compound & space group & case & theory & remark & result \\
\hline
orthorhombic TlGeI₃ & Cmcm & neutral Ge-on-I antisite defect (site 2 of 2), 30-atom cell, from the pure elements & PBEsol & doubtful: it includes the strain energy of another functional's geometry & formation enthalpy 3.4 eV \\
(110) thortveitite-type In₂Ge₂O₇ surface & - & 5.3 Å film & SevenNet-l3i5 (machine-learned potential) & - & surface formation energy 0.8 J m-2 \\